{"compound": "gas-phase reaction SiCl2F2 → SiClF2 + Cl", "method": "a collision-limit estimate on ωB97M-V//PBE0-D3(BJ) with Lindemann falloff", "remark": "not checked against measurements", "log₁₀ kub (s⁻¹), upper bound at T = 300 °C and p(N2) = 100 Pa": -27.7}
{"compound": "the gas-phase reaction Al(N(CH3)2)Cl2 → Al(CH3NCH2)Cl2 + H", "method": "a collision-limit estimate on PBE0-D3(BJ) with Lindemann falloff", "remark": "not checked against measurements", "log₁₀ kub (s⁻¹), upper bound at T = 300 °C and p(N2) = 100 Pa": -15.7}